With HISS+SOC, we obtain for TaPd2 (space group Cmcm) (+1.6% biaxial strain in the (001) plane) (remark: doubtful; without LO-TO splitting) a highest optical phonon frequency at Γ of 221 1/cm.